Compound  Space group  System  Method  Remark  Result
monoclinic C$_{20}$H$_{12}$I$_2$N$_4$O$_4$  Cc, No. 9  -  PBEsol+D3  doubtful: it includes the strain energy of another functional's geometry  heat of formation -0.09 eV/atom
β-As$_2$Te$_3$  -  biaxially strained by +1.5% in the (0001) plane  PET-OMat-S+D3(BJ) (machine-learned potential)  -  energy relative to the unstrained structure 2.362 meV atom⁻¹; average in-plane stress (σ$_{xx}$ + σ$_{yy}$)/2 (tensile > 0) 0.863 GPa
monoclinic HfAu$_2$SSe$_2$  C2/m, No. 12  -  OFR2  -  calculated smallest direct gap 0.450 eV
orthorhombic MoSi$_3$C$_4$  Pmm2, No. 25  ordered, space group Pm  DFT-PBEsol  -  DOS within ~0.4 eV of E$_F$ 0.322 states/eV per atom; total energy with respect to the Pmm2-ordered phase 0.001 meV atom⁻¹
trigonal Zr$_3$S$_2$Se$_2$Te$_2$  P3m1, No. 156  -  r2SCAN+D3(BJ)  -  DOS within ~0.2 eV of E$_F$ 0.388 states/eV per atom
orthorhombic In$_3$Zr$_2$Sc  Cmmm, No. 65  biaxially strained by -1.2% in the (010) plane  DFT (r2SCAN)  -  volume per atom 21.7 Å³/atom
monoclinic BiBa$_5$PO$_2$  Cm, No. 8  -  PBEsol+D3(BJ)  doubtful: it includes the strain energy of another functional's geometry  heat of formation -1.82 eV/atom
rhombohedral Fe$_{12}$Si$_5$  R32, No. 155  -  DFT-PBEsol  -  heat of formation -0.32 eV/atom
rhombohedral V$_5$C$_4$N  R-3m, No. 166  cell parameters taken from Nb$_5$C$_4$N  DFT (r2SCAN)  doubtful  net magnetization 0.21 μ_B/atom
monoclinic PtZrS$_4$  C2/m, No. 12  -  DFT (LDA)  doubtful  direction-averaged hole mass m$_h$ (harmonic mean) 1.008 m_0
Ti2Ta2Se7Te  Pm  -3% biaxial strain in the (001) plane  rev-vdW-DF2  -  DOS within ~0.4 eV of E$_F$ 0.476 states/eV per atom; energy relative to the unstrained structure 17.84 meV atom⁻¹; average in-plane stress (σ$_{xx}$ + σ$_{yy}$)/2 (tensile > 0) -4.140 GPa
tetragonal AuCoBa$_2$N  P4/mmm, No. 123  biaxially strained by +0.5% in the (001) plane  PET-OMat-S (machine-learned potential)  -  energy relative to the unstrained structure 0.485 meV atom⁻¹; average in-plane stress (σ$_{xx}$ + σ$_{yy}$)/2 (tensile > 0) 0.638 GPa